Relaxed structures from a DFT study of In on Hf's site near the interface of amorphous HfO2 on amorphous In3GaZn2O8

They can include metastable forms and reference structures, such as a clean host or a free molecule. Learned potentials proposed many of the starting structures, and made any amorphous part.

A periodic cell (Ga20Hf79In61O320Zn40, charge -1), relaxed in HSE06:
520
Lattice="11 11 0 -11 11 0 0 0 26.6804" pbc="T T T"
O 4.34 5.775 0.325
In 1.717 9.241 0.263
O 4.335 16.79 0.327
In 1.714 20.247 0.264
O -5.96 11.036 0.532
O 5.04 11.03 0.529
O -7.528 8.294 0.72
O 3.474 8.286 0.719
Ga 0.831 4.08 0.754
Ga 0.831 15.079 0.753
O -0.494 5.397 0.921
O -0.491 16.399 0.92
In -1.363 1.826 0.957
In -1.363 12.829 0.955
O 0.404 7.788 1.119
Zn -5.933 12.895 1.107
Zn 5.064 12.885 1.109
O 0.402 18.792 1.119
O -3.97 5.315 1.43
Zn -4.1 7.401 1.421
Zn 6.9 7.396 1.42
O -3.969 16.31 1.432
O -3.577 9.675 1.472
O 7.425 9.674 1.469
O -2.147 7.36 1.57
O -2.147 18.358 1.568
In -1.394 9.402 1.793
In -1.394 20.401 1.791
O 0.602 2.593 1.915
O 0.694 10.218 1.893
In -9.097 11.947 1.933
In 1.903 11.943 1.928
O 0.604 13.592 1.914
O 0.695 21.221 1.896
O 1.938 5.069 1.967
In -6.15 9.526 1.957
In 4.85 9.521 1.956
O 1.938 16.071 1.965
In 3.658 6.529 2.102
In 3.657 17.534 2.107
Zn -3.787 11.421 2.297
Zn 7.212 11.418 2.297
In -2.105 5.277 2.355
Ga 0.73 6.463 2.402
O -7.439 13.158 2.435
O 3.559 13.153 2.439
Zn 5.935 15.136 2.438
In -2.102 16.275 2.355
Ga 0.728 17.465 2.399
O -1.768 11.417 2.483
O 9.232 11.415 2.482
O -4.554 13.293 2.517
O 6.446 13.291 2.513
Zn -5.059 15.14 2.456
O -1.828 3.215 2.77
O -5.625 7.634 2.758
O 5.375 7.629 2.757
O -1.825 14.213 2.771
O -7.893 10.414 2.923
O 3.108 10.411 2.919
Zn 3.022 3.824 3.271
O 2.114 7.366 3.263
Zn 3.024 14.824 3.266
O 2.112 18.367 3.262
O 4.602 5.044 3.445
O 4.604 16.044 3.439
O -5.237 10.713 3.548
O 5.761 10.711 3.547
O -0.511 5.984 3.657
In 1.518 9.258 3.686
O -0.511 16.987 3.656
In 1.518 20.259 3.69
O -0.756 9.104 3.882
Zn -6.797 11.848 3.85
Zn 4.197 11.841 3.856
O -0.757 20.106 3.882
In 0.002 3.351 4.003
Zn -3.23 13.445 3.975
Zn 7.765 13.447 3.974
In 0.008 14.343 4.004
O -3.11 5.634 4.242
O -3.109 16.631 4.242
O 0.65 1.281 4.311
O 0.655 12.275 4.312
In -1.072 11.121 4.526
In 9.926 11.123 4.526
In -5.244 6.588 4.662
In 5.753 6.59 4.666
In -1.779 7.395 4.672
In -1.781 18.396 4.667
O 1.847 3.993 4.755
O 1.85 14.998 4.752
O -3.736 8.107 4.862
O 7.263 8.108 4.86
O -3.004 11.684 4.945
O 7.995 11.687 4.943
In -4.385 9.944 5.323
In 6.615 9.946 5.322
O -7.546 12.311 5.509
O 3.457 12.303 5.52
O -1.205 3.678 5.634
O -1.199 14.674 5.634
O 3.812 6.913 5.666
O -9.177 9.296 5.738
O 1.824 9.314 5.733
O -3.936 14.101 5.687
O 7.06 14.102 5.686
O 3.815 17.909 5.666
Ga -2.915 4.66 5.855
Ga -2.912 15.659 5.855
In 2.594 5.26 6.219
In 2.598 16.258 6.219
O -6.28 9.706 6.314
O 4.724 9.706 6.32
In -9.487 12.1 6.256
In 1.517 12.079 6.261
O -4.688 5.524 6.35
O -4.683 16.526 6.352
Ga -7.67 8.469 6.509
Ga 3.327 8.475 6.506
O -0.374 11.011 6.529
O 10.631 11.014 6.529
O -1.114 18.906 6.549
O -1.113 7.908 6.553
Ga -6.758 11.399 6.918
Ga 4.247 11.396 6.935
Zn -5.494 14.596 6.879
Zn 5.504 14.596 6.883
Zn 0.302 9.152 6.981
In -3.387 12.424 6.959
In 7.613 12.427 6.959
Zn 0.298 20.155 6.978
O -3.578 10.359 7.203
O 7.428 10.362 7.199
O -5.446 12.568 7.393
O 5.556 12.574 7.4
O 3.834 4.264 7.487
O -2.192 5.297 7.453
O 0.999 5.502 7.46
O 3.833 15.267 7.498
O -2.183 16.29 7.452
O 1.015 16.495 7.478
In -0.432 3.957 7.661
In -0.424 14.951 7.66
O 0.842 2.233 7.915
Ga -1.852 7.027 7.947
O -8.282 11.263 7.908
O 2.723 11.259 7.924
O 0.845 13.226 7.915
Ga -1.854 18.022 7.94
O -1.922 2.304 8.06
O -1.923 13.3 8.064
Zn -4.643 6.051 8.173
O 2.782 8.106 8.224
Zn -4.655 17.051 8.176
O 2.803 19.099 8.238
In -0.707 11.564 8.571
In 10.291 11.567 8.57
O -3.465 7.544 8.737
O 7.536 7.54 8.731
O -4.67 15.075 8.805
O 6.331 15.083 8.808
O 0.458 9.755 8.86
O 0.466 20.752 8.861
Zn 1.465 6.707 8.965
Zn 1.472 17.704 8.975
In -3.971 9.649 9.088
In 7.032 9.639 9.079
O -0.591 7.004 9.293
O -0.588 18.005 9.281
Zn -5.577 12.316 9.415
Zn 5.43 12.32 9.424
Zn -8.88 12.915 9.358
Zn 2.128 12.905 9.359
In 4.296 4.456 9.546
In -8.396 9.767 9.529
In 2.591 9.751 9.548
O -5.986 10.383 9.565
O 5.042 10.389 9.557
In 4.301 15.456 9.55
In -2.979 3.361 9.749
O -1.972 10.031 9.74
O 9.031 10.037 9.728
O -3.708 12.25 9.714
O 7.3 12.272 9.715
In -2.977 14.357 9.742
O -0.97 4.224 9.785
O -5.737 6.412 9.83
O 5.259 6.411 9.831
O -0.959 15.222 9.782
O -7.024 13.44 9.868
O 3.982 13.444 9.884
O 2.64 5.637 10.198
O 2.655 16.645 10.247
Ga -0.498 8.791 10.272
Ga -0.504 19.789 10.257
O -0.583 1.189 10.521
O -0.574 12.182 10.521
O 1.314 8.06 10.713
O -8.69 11.431 10.739
O 2.309 11.431 10.746
O 1.323 19.027 10.705
Ga -1.203 5.891 10.783
Ga -1.198 16.892 10.772
In -3.999 7.042 10.986
In 6.994 7.037 10.991
O -2.986 16.258 11.149
In 3.772 18.167 11.139
O 1.641 2.943 11.18
O -2.996 5.256 11.162
In 3.756 7.145 11.161
O -4.367 9.057 11.153
O 6.658 9.06 11.153
In -2.482 11.577 11.247
In 8.51 11.579 11.245
O 1.652 13.952 11.18
O -1.846 7.651 11.324
O -1.832 18.652 11.315
O -7.43 9.135 11.533
O 3.594 9.134 11.501
Ga -5.843 10.121 11.532
Ga 5.173 10.117 11.525
In -0.398 3.019 11.585
In -0.385 14.015 11.575
O -2.491 2.7 11.771
Zn -10.246 11.379 11.85
O -2.48 13.698 11.753
Zn 0.754 11.366 11.861
In -7.438 12.916 11.912
In 3.56 12.902 11.923
O 4.049 4.064 12.06
In 2.018 4.774 12.074
O -0.208 9.677 12.103
O 4.048 15.059 12.101
In 2.033 15.769 12.108
O -0.198 20.679 12.081
O -0.143 5.204 12.169
O -5.582 11.873 12.21
O 5.431 11.878 12.202
O -0.126 16.219 12.16
O -5.592 6.744 12.545
O 5.433 6.724 12.543
In 1.328 8.305 12.819
In 1.32 19.312 12.781
Zn -2.94 4.208 12.913
Zn -2.948 15.202 12.894
O 2.607 6.588 13.012
O -2.958 10.693 13.013
O 8.057 10.695 13.016
In -1.886 8.791 13.083
In -1.879 19.793 13.072
O -0.164 1.516 13.162
O -0.169 12.516 13.16
O 2.606 17.589 13.158
Ga 4.979 5.069 13.256
Ga 4.975 16.09 13.268
O -8.375 12.014 13.561
O 2.629 12.003 13.572
O -5.799 9.856 13.675
O 5.209 9.861 13.661
O -4.604 15.038 13.765
O 6.398 15.1 13.797
O -0.296 18.477 13.85
O -0.32 7.471 13.853
O 1.238 14.932 13.948
O 1.251 3.941 13.952
Zn -5.131 8.048 13.981
Zn 5.874 8.041 13.97
O -3.273 7.747 14.108
O 7.743 7.742 14.088
Hf -4.635 11.411 14.21
Hf 6.366 11.414 14.205
Zn 3.376 10.338 14.342
Zn -7.627 10.376 14.335
O -1.798 4.595 14.43
Hf -0.014 5.583 14.398
O -1.811 15.606 14.41
Hf -0.03 16.568 14.369
O -8.76 8.767 14.645
Hf 1.208 2.05 14.681
O 2.184 8.805 14.688
Zn 9.808 11.74 14.711
Zn -1.205 11.759 14.714
Hf 1.203 13.024 14.693
O 4.358 5.215 14.99
O 4.321 16.303 15.003
O -5.792 12.913 15.094
O 5.217 12.931 15.087
Hf 3.135 17.999 15.343
In 3.194 6.971 15.39
O -10.495 10.953 15.395
O 0.503 11 15.418
O -2.915 11.431 15.386
O 8.088 11.454 15.379
Zn -2.708 6.72 15.577
Zn -2.712 17.726 15.567
O -0.537 2.451 15.668
O -6.106 7.978 15.676
O 4.964 8.005 15.667
O -0.553 13.475 15.657
Hf -5.179 14.893 15.748
O 1.46 5.947 15.849
Hf 5.831 14.899 15.769
O 1.486 16.916 15.817
O -5.123 10.77 16.195
O 5.888 10.789 16.198
O -8.53 13.386 16.24
O 2.472 13.399 16.235
O -1.004 5.949 16.271
O -7.872 10.722 16.293
O 3.136 10.736 16.305
O -0.991 16.956 16.252
Hf -1.74 3.866 16.443
O -4.049 5.454 16.391
O -3.501 13.786 16.378
O 7.49 13.807 16.382
Hf -1.761 14.878 16.439
O -4.009 16.422 16.382
Hf -9.622 9.744 16.681
Hf 1.392 9.738 16.664
Hf 4.358 12.225 16.847
Hf -6.649 12.219 16.852
O -3.361 7.94 17.073
O 7.645 7.934 17.072
Hf -5.187 8.938 17.206
Hf 5.81 8.936 17.203
Hf -3.213 11.918 17.313
Hf 7.783 11.912 17.309
O -6.295 14.378 17.346
O 4.684 14.399 17.344
O 2.486 18.834 17.262
O 2.479 7.904 17.434
O -0.212 8.303 17.382
O -0.2 19.295 17.384
O 0.128 4.115 17.614
O 0.138 15.126 17.605
Hf 0.642 17.419 17.637
Hf 0.647 6.439 17.655
O -1.534 10.691 17.675
O 9.477 10.689 17.665
Hf 2.003 3.327 17.916
Hf 2.014 14.324 17.916
O -1.754 2.081 18.247
O -2.378 4.652 18.228
O -2.364 15.659 18.233
O -5.05 12.268 18.338
O 5.953 12.283 18.331
O -1.749 13.082 18.25
Hf -3.926 17.031 18.344
Hf -1.959 19.815 18.344
Hf -3.92 6.025 18.355
O -5.694 7.398 18.437
O 5.309 7.396 18.438
Hf -1.959 8.816 18.351
O -6.505 9.902 18.533
O -3.781 10.022 18.534
O 7.234 10.033 18.529
O -9.709 10.683 18.478
O 1.295 10.685 18.479
O 4.503 9.901 18.552
O 2.173 5.186 18.732
O -7.637 12.907 18.685
O 3.37 12.904 18.684
O 2.184 16.195 18.711
O 0.897 2.14 19.134
O 0.9 13.145 19.128
Hf -0.518 0.574 19.23
Hf -0.505 11.57 19.227
Hf 3.562 8.148 19.325
O -5.018 15.821 19.341
O 5.973 15.822 19.341
Hf -0.959 3.685 19.443
Hf -7.375 8.158 19.4
Hf -5.753 14.004 19.443
Hf 5.245 14.002 19.45
Hf -0.946 14.682 19.434
O -0.327 5.873 19.526
O -2.654 7.196 19.507
O -0.308 16.895 19.51
O -2.653 18.191 19.499
O 1.452 7.721 19.803
O 1.515 18.739 19.762
O -0.99 9.507 20.009
Hf -5.105 10.706 20.033
Hf 5.913 10.701 20.047
O -0.976 20.493 19.999
Hf -8.504 11.693 20.09
Hf 2.511 11.67 20.079
O -4.175 13.453 20.523
O 6.824 13.459 20.527
Hf 1.517 5.789 20.649
Hf 1.533 16.795 20.634
O -1.172 1.947 20.707
O -2.29 4.507 20.747
O 3.608 6.588 20.651
O 2.728 9.704 20.733
O -6.486 12.045 20.73
O 4.525 12.045 20.731
O -1.156 12.946 20.709
O -2.269 15.503 20.748
O 3.629 17.57 20.663
O -8.282 9.732 20.752
O -5.933 9.036 20.914
O 0.477 3.994 21.049
O 5.123 9.074 20.963
O -10.363 11.198 21.005
O 0.654 11.194 21.003
O 0.499 15.003 21.031
Hf -1.702 6.348 21.146
O -6.706 14.697 21.146
Hf -1.696 17.352 21.134
Hf 0.705 9.086 21.207
O 4.3 14.697 21.158
Hf 0.71 20.089 21.193
O -3.69 10.648 21.399
O 7.372 10.676 21.376
O -8.701 12.935 21.723
O 2.312 12.928 21.711
O 0.091 6.977 21.92
O 0.108 17.992 21.886
Hf -3.519 14.505 22.004
Hf 7.481 14.501 22.012
Hf 0.314 2.154 22.079
O -2.958 7.618 22.111
Hf 0.336 13.155 22.068
O -2.949 18.618 22.102
Hf 4.387 5.509 22.205
Hf 4.39 16.496 22.232
O -4.594 5.223 22.399
O -4.594 16.226 22.386
O 2.26 5.644 22.542
O 2.257 16.645 22.538
Hf 3.913 9.145 22.584
Hf -7.098 9.154 22.601
Hf -2.792 9.533 22.671
Hf 8.213 9.534 22.661
Hf -6.848 13.164 22.651
Hf 4.154 13.152 22.652
O 1.962 8.57 22.828
O -0.778 9.414 22.807
O 1.965 19.572 22.828
O -0.774 20.412 22.802
O -2.154 5.363 23.091
O -6.796 11.049 23.127
O 4.202 11.043 23.126
O -2.149 16.369 23.085
O -2.106 2.621 23.286
O -6.207 7.385 23.281
O 4.789 7.371 23.279
O -4.811 13.373 23.269
O 6.192 13.368 23.273
O -2.12 13.628 23.289
O 4.04 4.066 23.628
O 4.035 15.056 23.642
O 0.602 0.683 23.727
O 0.601 11.685 23.722
O 0.421 3.254 23.823
Hf -3.737 6.595 23.807
Hf 1.348 6.877 23.823
O 0.419 14.254 23.814
Hf -3.737 17.596 23.799
Hf 1.348 17.875 23.82
O -3.718 8.656 24.273
O 7.277 8.655 24.264
O -2.385 10.922 24.257
O 8.617 10.917 24.254
Hf -1.282 4.219 24.554
O -7.79 12.844 24.565
O 3.207 12.833 24.563
Hf -1.286 15.22 24.551
Hf -0.486 10.261 24.692
Hf -3.468 12.715 24.68
Hf 7.539 12.706 24.678
Hf -0.486 21.257 24.69
O -0.067 5.918 24.914
O -7.253 9.22 24.854
O 3.752 9.21 24.853
O -4.863 11.203 24.946
O 6.138 11.201 24.945
O -0.065 16.918 24.909
O -5.244 5.814 25.008
O 5.765 5.812 25.007
O 2.809 17.32 25.047
O 2.808 6.314 25.053
O 0.587 8.517 25.244
O 0.59 19.516 25.243
Hf 1.169 1.911 25.262
Hf -6.871 11.135 25.267
Hf 4.127 11.124 25.262
Hf 1.17 12.913 25.256
O -2.962 3.514 25.49
O -2.587 6.262 25.491
O -2.959 14.515 25.499
O -2.582 17.262 25.484
Hf 3.849 4.345 25.595
Hf -6.511 7.407 25.59
Hf 4.491 7.398 25.585
Hf 3.851 15.351 25.607
Hf -3.7 9.905 26.077
Hf 7.297 9.898 26.074
O -0.153 0.582 26.195
O -0.407 3.13 26.214
O -1.698 9.162 26.222
O -0.152 11.588 26.194
O -0.403 14.134 26.211
O -1.699 20.158 26.218
O 2.161 3.523 26.279
Zn -4.238 4.697 26.307
O 2.163 14.523 26.278
Zn -4.244 15.694 26.31
Hf -0.972 7.119 26.365
O -5.732 14.192 26.396
O 5.263 14.205 26.419
Hf -0.973 18.117 26.362
O -8.623 11.304 26.506
O 2.377 11.298 26.505
O -4.958 8.317 26.56
O 6.043 8.312 26.559
O -3.049 11.972 26.636
O 7.953 11.97 26.633
